First-principles data

Zr<sub>2</sub>CI<sub>2</sub> (P-3m1) / r²SCAN+rVV10 / formation enthalpy: -1.07 eV atom⁻¹
Ca<sub>5</sub>Si<sub>2</sub>Sb (I4/mcm) / r²SCAN / formation enthalpy: -0.81 eV atom⁻¹
two-layer pseudowollastonite (CaSiO<sub>3</sub>) (C2/c) / r²SCAN / formation enthalpy: -3.26 eV atom⁻¹; vs experiment: formation enthalpy = -389.75 kcal/mol, or -3.3802 eV/atom (α-wollastonite, single crystal, 298 K)
vanadium manganese tin antimonide (VMn<sub>5</sub>Sn<sub>10</sub>Sb<sub>2</sub>) (F222) / r²SCAN+rVV10 / formation enthalpy: -0.03 eV atom⁻¹
terbium nickel germanide (TbNiGe) (I4<sub>1</sub>md) / r²SCAN / formation enthalpy: -0.81 eV atom⁻¹
Zr6N7Te2 (P-3m1) / r²SCAN / formation enthalpy: -1.60 eV atom⁻¹
NaBaAgSiO<sub>4</sub> (P-42c) / r²SCAN / formation enthalpy: -2.36 eV atom⁻¹
nickel aluminum silicide (Ni<sub>9</sub>Al<sub>6</sub>Si<sub>10</sub>) (Imm2) / r²SCAN / formation enthalpy: -0.50 eV atom⁻¹
L10 FePd (P4/mmm) / r²SCAN / formation enthalpy: -0.12 eV atom⁻¹
Co<sub>2</sub>RhPt intermetallic (P2/m) / r²SCAN / formation enthalpy: -0.07 eV atom⁻¹
Ni4Ga3Ge4 (R-3m) / LDA / formation enthalpy: -0.34 eV atom⁻¹
Cu<sub>3</sub>PdSi<sub>4</sub>O<sub>12</sub> (Pmma) / r²SCAN+U+rVV10 / formation enthalpy: -2.08 eV atom⁻¹
silver vanadium oxide (Ag<sub>2</sub>VO<sub>4</sub>) (R-3m), treated as non-magnetic / r²SCAN / formation enthalpy: -1.32 eV atom⁻¹
OsRh<sub>2</sub>Pt intermetallic (I4/mmm) / r²SCAN / formation enthalpy: 0.04 eV atom⁻¹
palladium mercury antimonide (Pd<sub>4</sub>Hg<sub>5</sub>Sb) (Cmmm) / r²SCAN / formation enthalpy: -0.14 eV atom⁻¹
magnesium molybdenum oxide (MgMo<sub>2</sub>O<sub>7</sub>) (Pa-3) / r²SCAN / formation enthalpy: -2.32 eV atom⁻¹
sodium strontium zinc oxide (NaSr<sub>5</sub>Zn<sub>6</sub>O<sub>12</sub>) (Pm) / r²SCAN / formation enthalpy: -2.14 eV atom⁻¹
ZnGe<sub>3</sub>O<sub>7</sub> (P-1) / r²SCAN / formation enthalpy: -1.72 eV atom⁻¹
LiCa<sub>3</sub>AlAs<sub>2</sub>Se<sub>2</sub> (P2/m) / r²SCAN+rVV10 / formation enthalpy: -1.62 eV atom⁻¹
Th<sub>2</sub>MgZnAs<sub>2</sub>N<sub>2</sub> (P-4m2) / r²SCAN / formation enthalpy: -1.42 eV atom⁻¹
Zr<sub>3</sub>N<sub>2</sub>Se<sub>2</sub> (R-3m) / r²SCAN / formation enthalpy: -1.65 eV atom⁻¹
RbH<sub>6</sub>Si<sub>12</sub>C<sub>12</sub>O<sub>3</sub>I (P2<sub>1</sub>/m) / r²SCAN / formation enthalpy: -0.68 eV atom⁻¹
Fe<sub>4</sub>Pt<sub>3</sub>Au intermetallic (I4/mmm) / r²SCAN / formation enthalpy: -0.23 eV atom⁻¹
AgAl2O4 (P21/m) / PBEsol / formation enthalpy: -2.18 eV atom⁻¹